hydroxylated (-111) face of monoclinic-phase HfO2 bearing 2.3 terminal and 2.3 bridging OH groups per square nanometer, Cl atom (bonded to Sn, and to Hf of the surface; Cl-Sn 2.37 Å, Cl-surface Hf 2.92 Å) of intact adsorbed SnCl4, 0.76 nm⁻² coverage
functional: r2SCAN on r2SCAN+rVV10 geometries
remark: a bond of the surface opens
Bader charge of Cl (ground state): -0.55 e
Bader charge of Cl (with the core hole, counting its charge): 0.08 e
adsorbate's gain of Bader electrons with the core hole (which overstates the charge transfer): 0.19